Computed values

gaseous Pt(CO)2, name: dicarbonylplatinum by ωB97X-D3(BJ) -> q_Hirshfeld(Pt) -0.04 e, Hirshfeld group charge per coordinated carbonyl 0.02 e
gaseous Pt(CO)2(SMe2)⁺, doublet, cation of: dicarbonyl(dimethyl sulfide)platinum by ωB97X-D3(BJ) -> q_Hirshfeld(Pt) 0.23 e, minimum Hirshfeld charge on a single CO ligand 0.15 e, most positive Hirshfeld charge on a single CO ligand 0.17 e, Hirshfeld charge on the dimethyl sulfide ligand 0.45 e, Hirshfeld spin population on the Pt atom 0.61, Hirshfeld spin population on each CO ligand 0.08
gaseous PtBr3, name: platinum tribromide by ωB97X-D3(BJ) -> q_Hirshfeld(Pt) 0.35 e, lowest Hirshfeld partial charge on any Br atom -0.12 e, highest Hirshfeld charge on any Br atom -0.10 e, Hirshfeld spin population on the Pt atom 0.55, lowest Hirshfeld spin population (Nα − Nβ) on one Br atom -0.02, maximum Hirshfeld atomic spin population for Br 0.23
gaseous PtCl2(CO)⁺, doublet, cation of: carbonyldichloroplatinum by ωB97X-D3(BJ) -> q_Hirshfeld(Pt) 0.65 e, Hirshfeld charge q(Cl) per atom 0.03 e, Hirshfeld partial charge on the carbonyl (CO) ligand 0.29 e, Hirshfeld spin population on the Pt atom 0.42, Hirshfeld spin density on each chlorine atom 0.30, Hirshfeld spin on the bound CO -0.01